[DFT-LDA] ScInGaN3 (P3m1): mean electronic relative permittivity = 9.441, long-wavelength refractive index (mean over directions) = 3.073
[r2SCAN meta-GGA] AlH6Li3 (R-3), substitutional Si on the Al site (Si_{Al}) (site 2 of 2), 1 in 4: lattice constant a = 7.922 Å, lattice constant c = 9.501 Å, mean distance from the doped site to its 6 nearest neighbours = 1.645 Å, change in volume per atom = 0.384 %